Calculated properties

- amorphous In-Zn oxide (In:Zn = 2:1), In atom (neighbours O at 2.01, 2.01, 2.05 and 2.08 Å; nearest metal In at 3.06 Å; 2.52 Å from the defect) at an O vacancy (charge +2; the missing O was bonded to 4 In; nearest metals In at 2.4 Å, In at 2.5 Å, In at 2.5 Å, In at 2.7 Å and Zn at 3.5 Å): HSE06 on r2SCAN geometries (remark: such values missed their lab check, which had only other elements; a learned potential made the glass) quadrupole coupling constant C_Q of ¹¹⁵In 274 MHz, quadrupole asymmetry parameter η 0.20